Calculated properties

According to r2SCAN+rVV10, AsH₃ adsorbate on the (101) surface of α-cristobalite SiO₂ with a single silanol coverage of 4.9 per nm² (coverage 0.61 × 10¹⁴ cm⁻², molecular state) (remark: this method missed its lab check) has an energy of adsorption, negative when adsorption is favorable of -0.29 eV.
At the RPBE level, atomic S adsorbed on Ru(0001), with a quarter layer of O in hcp hollows (2×2) (areal density of adsorbates: 0.99 nm⁻²) (remark: not checked against measurements) shows an energy of adsorption, negative when adsorption is favorable of -4.75 eV.